DFT results

Compound & Case & Functional & Remark & Monolayer formation energy per molecule from the uncoated substrate and the vapor (negative values favorable) [eV] & Φ$_{bare}$ [eV] \\
\hline
unmodified copper (111) & ordered monolayer of the carboxylic acid C7HF5O2 (R-COOH → RCOO* + ½ H2, R = pentafluorophenyl), 3.64 molecules per square nanometre, with 2 in the computational cell & BEEF-vdW on rev-vdW-DF2 geometries & not checked against measurements & -0.81 & 4.97 \\